DFT results

Compound  System  Theory  Remark  ⁷¹Ga quadrupolar coupling constant C_Q [MHz]
amorphous InGaZnO4 of low density (5.53 g/cm³)  Ga atom (bonded to 4 O; 3.24 Å from the defect) at interstitial H (charge +1; as a hydroxyl; nearest metals Zn at 2.6 Å, In at 2.7 Å, In at 2.8 Å, Ga at 3.2 Å and Ga at 3.2 Å)  LAK on r2SCAN geometries  such values missed their lab check; a learned potential made the glass; includes a lasting rearrangement of the glass  19.7